DFT results

r²SCAN predicts that the point defect Sb_{As} (next to 1 As and 3 Pd) in IrPd₃As₈ (No. 148) (substituted fraction x = 1/16) has a cell parameter a of 8.545 Å, a lattice parameter c of 10.47 Å, an average distance from the impurity site to the 4 nearest atoms of 2.588 Å and a change in average atomic volume of 1.607 %.

r²SCAN predicts that La₄SnPTe₂ (No. 10) has a cell parameter a of 7.836 Å, a b-axis lattice constant of 4.522 Å and a lattice parameter c of 7.947 Å.

HSE06 predicts that Ge₅Si (No. 4) has a cell parameter a of 5.889 Å, a b-axis lattice constant of 6.987 Å, a lattice parameter c of 5.901 Å, a crystallographic density Dx of 5.352 g cm⁻³, a mean distance to the closest neighbouring atom of 2.447 Å and a lattice parameter β (conventional cell) of 90.11 deg.

r²SCAN predicts that Sr3Au2Sn2 (C2/m) has a cell parameter a of 11.92 Å, a b-axis lattice constant of 4.753 Å and a lattice parameter c of 8.081 Å.

r²SCAN predicts that Ti₄In₃ (No. 176) has a cell parameter a of 8.009 Å, a lattice parameter c of 4.783 Å, a crystallographic density Dx of 6.699 g cm⁻³, a mean distance to the closest neighbouring atom of 2.826 Å and a separation of the closest pair of atoms of 2.803 Å.

r2SCAN+rVV10 predicts that the point defect Ir_{Pb} in rock-salt lead sulphide (6.25% Ir doping) has a cell parameter a of 5.891 Å, an average distance from the impurity site to the 6 nearest atoms of 2.487 Å and a change in average atomic volume of -2.746 %.

r²SCAN gives Pd8As2P (C2/m) a cell parameter a of 14.70 Å, a b-axis lattice constant of 4.095 Å, a lattice parameter c of 5.898 Å, a crystallographic density Dx of 10.30 g cm⁻³, a mean distance to the closest neighbouring atom of 2.425 Å and a lattice parameter β (conventional cell) of 110.5 deg.

HSE06 gives RbBe₂F₅ (No. 5) a cell parameter a of 8.200 Å, a b-axis lattice constant of 4.605 Å and a lattice parameter c of 6.349 Å.

PBEsol predicts that the point defect Lu_{Y} (site 2 of 2) in yttrium indate (No. 185) (substituted fraction x = 1/6) has a cell parameter a of 6.255 Å, a lattice parameter c of 12.22 Å, an average distance from the impurity site to the 7 nearest atoms of 2.309 Å and a change in average atomic volume of -0.502 %.

PBEsol gives TaFe4Cd (F-43m) a cell parameter a of 6.744 Å, a crystallographic density Dx of 11.19 g cm⁻³, a mean distance to the closest neighbouring atom of 2.520 Å and a mean bond length at the Fe site for 6-fold coordination of 2.384 Å.

PBEsol gives Ti₄Fe₃Pd (No. 123) a cell parameter a of 4.186 Å, a lattice parameter c of 6.019 Å, a crystallographic density Dx of 7.330 g cm⁻³, a mean distance to the closest neighbouring atom of 2.559 Å and a mean bond length at the Fe site for 8-fold coordination of 2.565 Å.

r²SCAN gives Sc₃InAl₂N₆ (No. 12) a cell parameter a of 13.45 Å, a b-axis lattice constant of 3.123 Å and a lattice parameter c of 6.199 Å.

r2SCAN+rVV10 gives SiSe (C2/m) a cell parameter a of 4.704 Å, a b-axis lattice constant of 12.56 Å, a lattice parameter c of 3.979 Å, a crystallographic density Dx of 3.385 g cm⁻³, a mean distance to the closest neighbouring atom of 2.306 Å and a mean bond length at the Se site for 2-fold coordination of 2.306 Å.

r²SCAN gives the point defect Cl_{N} (site 3 of 3) in TaNbCN (No. 156) (substituted fraction x = 1/12) a cell parameter a of 3.037 Å, a lattice parameter c of 16.68 Å, an average distance from the impurity site to the 6 nearest atoms of 2.405 Å and a change in average atomic volume of 2.091 %.

r²SCAN gives the point defect Ta_{Mo} (site 4 of 4) in Mo₄Ge₃Si₅ (No. 99) (substituted fraction x = 1/16) a cell parameter a of 3.249 Å, a lattice parameter c of 15.97 Å, an average distance from the impurity site to the 10 nearest atoms of 2.654 Å and a change in average atomic volume of 0.473 %.

r²SCAN gives CaY₃Al₈ (No. 160) a cell parameter a of 5.572 Å and a lattice parameter c of 27.28 Å.

r²SCAN predicts that Al substituting for Ga (site 2 of 3) in Sr2Pt3AuGa4 (C222) (1 in 12) has a cell parameter a of 6.282 Å, a b-axis lattice constant of 6.340 Å, a lattice parameter c of 10.14 Å, an average distance from the impurity site to the 4 nearest atoms of 2.542 Å and a change in average atomic volume of -0.090 %.

r²SCAN predicts that the point defect Ga_{Sn} (7-fold site) in Pd₂NiSn₄ (No. 166) (substituted fraction x = 1/16) has a cell parameter a of 4.177 Å, a lattice parameter c of 27.72 Å, an average distance from the impurity site to the 7 nearest atoms of 2.798 Å and a change in average atomic volume of -1.401 %.

PBEsol gives Sc₂RhIn₈ (No. 123) a cell parameter a of 4.507 Å and a lattice parameter c of 11.71 Å.

HSE06 predicts that Mn substituting for Ti in LiNbO3-type MgTiO3 (R3c) (12.5% Mn) has a cell parameter a of 5.047 Å, a lattice parameter c of 13.63 Å, an average distance from the impurity site to the 3 nearest atoms of 1.844 Å and a change in average atomic volume of -1.021 %.

r²SCAN gives La substituting for Sr in Sr2Pt3AgAl4 (P-4m2) (1 in 8) a cell parameter a of 4.442 Å, a lattice parameter c of 10.21 Å, an average distance from the impurity site to the 16 nearest atoms of 3.376 Å and a change in average atomic volume of -0.207 %.

r²SCAN gives the point defect As_{Cu} in L12 PtCu₃ (substituted fraction x = 1/24) a cell parameter a of 3.695 Å, an average distance from the impurity site to the 12 nearest atoms of 2.647 Å and a change in average atomic volume of 0.951 %.

r²SCAN gives Ca2Pd3Zn (R-3m) a cell parameter a of 5.600 Å and a lattice parameter c of 12.35 Å.

r²SCAN gives Sn substituting for Sb (site 2 of 2) in BaAgSb (P-6m2) (1 in 12) a cell parameter a of 4.833 Å, a lattice parameter c of 14.23 Å, an average distance from the impurity site to the 3 nearest atoms of 2.752 Å and a change in average atomic volume of 0.290 %.